First-principles data

We ran HSE06 hybrid DFT on CrSbSe(001) surface in P2<sub>1</sub>3, cubic (9.4 Å thick) and found that its net moment is 1.00 μB per atom.
When Ga<sub>2</sub>STe<sub>2</sub>(100) surface in Imm2, orthorhombic (6.2 Å thick) is calculated with HSE06 hybrid DFT, the computed band gap is 2.27 eV.
We ran r2SCAN+rVV10 on ordered Hf<sub>0.5</sub>Zr<sub>0.5</sub>N(010) surface in C2/m, monoclinic (7.9 Å thick) and found that its density of states within about 0.2 eV of the Fermi level is 0.525 states/eV per atom.
We ran PET-MAD-S 1.6 (machine-learned potential) on Pt<sub>8</sub>PdAl<sub>2</sub> in C2/m, monoclinic and found that its volume is 15.0 Å³ per atom.
We ran r2SCAN meta-GGA on Rh<sub>W</sub> in β-tungsten diphosphide (site fraction 1/12) and found that its lattice constant a is 3.186 Å, its lattice constant b is 11.18 Å, its lattice constant c is 4.988 Å, its mean distance from the doped site to its 7 nearest neighbours is 2.526 Å and its change in volume per atom is 0.117 %.
When Cd<sub>Al</sub> (2-fold site) in RhAl<sub>5</sub> in I4/mcm, tetragonal (site fraction 1/20) is calculated with DFT (PBEsol), the density of states within about 0.4 eV of the Fermi level is 0.362 states/eV per atom.
We ran r2SCAN+D3(BJ)+SOC on Bi<sub>Cu</sub> in güggenite (MgCu<sub>2</sub>O<sub>3</sub>) (x_Bi = 6.25%) and found that its density of states within about 0.4 eV of the Fermi level is 0.393 states/eV per atom.
We ran HSE06 hybrid DFT on In substituting for Cd in Ca2CdBi2 in Cmc21 (1 in 6) (remark: doubtful: it includes the strain energy of another functional's geometry) and found that its substitution energy is 0.66 eV.
We ran HSE06 hybrid DFT on a neutral Hg-on-S antisite (site 1 of 2) in HgZn5S4Te2 in R3 (24-atom cell, from the pure elements) (remark: doubtful: it includes the strain energy of another functional's geometry) and found that its defect formation energy is 3.36 eV.
When Sc10Sb5As3Se2 in Pm is calculated with r2SCAN meta-GGA, the volume is 23.0 Å³ per atom.
When a neutral Ti vacancy in Ti2Pt9In in P4/mmm (24-atom cell, from the pure elements) is calculated with DFT (PBEsol), the defect formation energy is 4.52 eV.
When F<sub>B</sub> in CrB-type nickel monoboride (site fraction 1/12) is calculated with r2SCAN meta-GGA, the substitution energy is 0.50 eV.
We ran r2SCAN meta-GGA on Ti<sub>2</sub>CoGa(110) surface in P4/mmm, tetragonal (3.9 Å thick) and found that its surface energy is 1.75 J/m².
When O substituting for N (site 2 of 2) in Sc5ZrN6 in C2/m (1 in 18) is calculated with BEEF-vdW, the density of states within about 0.4 eV of the Fermi level is 0.171 states/eV per atom.
We ran r2SCAN+D3(BJ) on KLiTe in P4/nmm, tetragonal (remark: doubtful) and found that its hole mass (harmonic mean over directions) is 0.693 m_e.
We ran HSE06 hybrid DFT on BaAgBiSe<sub>3</sub> in P2<sub>1</sub>/m, monoclinic and found that its computed smallest direct gap is 1.553 eV.